Calculated properties

Task: estimate the r²SCAN result for CaLa2MgAl2 (Amm2).
Answer: volumetric mass density 3.56 g cm⁻³, energy relative to competing phases 66 meV per atom, cohesion energy 3.42 eV atom⁻¹ and density of states at the Fermi level 0.75 per eV per atom

Q: What does r2SCAN+rVV10 give for Cs2LiScCl6 (P-3m1)?
A: The volumetric mass density is 3.22 g cm⁻³, the energy relative to competing phases is 6 meV per atom and the cohesion energy is 3.99 eV atom⁻¹.

Q: What does GGA-PBE give for TiNb (Pm-3m)?
A: The volumetric mass density is 6.70 g cm⁻³, the energy relative to competing phases is 81 meV per atom, the cohesion energy is 6.05 eV atom⁻¹ and the density of states at the Fermi level is 2.16 per eV per atom.

Task: estimate the r²SCAN result for CuCdV2O6 (Immm).
Answer: volumetric mass density 6.25 g cm⁻³, energy relative to competing phases 95 meV per atom, cohesion energy 5.11 eV atom⁻¹ and density of states at the Fermi level 0.26 per eV per atom

Q: What does r2SCAN+rVV10 give for NaMg2InTe4 (Pc)?
A: The volumetric mass density is 4.08 g cm⁻³ and the cohesion energy is 3.03 eV atom⁻¹.

Task: estimate the r²SCAN result for K3SrFeO3 (Cmcm).
Answer: volumetric mass density 3.11 g cm⁻³, energy relative to competing phases 74 meV per atom and cohesion energy 3.82 eV atom⁻¹

In experiments on Pb2P2Se6 (P21/c), the density is 6.14 g/cm³.
Task: estimate the r2SCAN+rVV10 result for lead hexaselenohypodiphosphate (P-31c).
Answer: volumetric mass density 5.52 g cm⁻³, energy relative to competing phases 63 meV per atom and cohesion energy 3.30 eV atom⁻¹

Task: estimate the GGA-PBE result for CuBr2Cl4 (C2/m).
Answer: volumetric mass density 2.03 g cm⁻³, energy relative to competing phases 49 meV per atom and cohesion energy 1.96 eV atom⁻¹

Q: What does r²SCAN give for Na2Pt6Tl5 (P6/mmm)?
A: The volumetric mass density is 14.19 g cm⁻³, the energy relative to competing phases is 37 meV per atom, the cohesion energy is 3.81 eV atom⁻¹ and the density of states at the Fermi level is 0.37 per eV per atom.

Q: What does GGA-PBE give for Na3TeF (Pm-3m)?
A: The volumetric mass density is 3.37 g cm⁻³ and the cohesion energy is 3.01 eV atom⁻¹.

Q: What does r²SCAN give for HfZrO4 (P21/m)?
A: The volumetric mass density is 9.23 g cm⁻³, the energy relative to competing phases is 102 meV per atom and the cohesion energy is 7.57 eV atom⁻¹.

Q: What does r2SCAN+U give for Sr2NiTaO6 (I4/m)?
A: The volumetric mass density is 7.03 g cm⁻³, the energy relative to competing phases is 31 meV per atom and the density of states at the Fermi level is 0.09 per eV per atom.